First-principles data

ZrAlMgN3 [R3m, #160] by HSE06 hybrid DFT => theoretical energy band gap 2.68 eV
Cu10Gd2P7 [R-3m, #166] by r2SCAN meta-GGA => theoretical energy band gap 0.00 eV